DFT results

| Compound | Symmetry | Theory | Result | expt. |
|---|---|---|---|---|
| Co-Fe compound CoFe | #11 | GGA-PBEsol | magnetization M 2.13 μB per atom | CoFe (CuZn type, Pm-3m): saturation moment per atom 2.35 μB (0 K, ordered state) |
| ordered Si0.5Sn0.5 | #186 | GW (G0W0 from PBE) | computed band gap Eg 0.59 eV | - |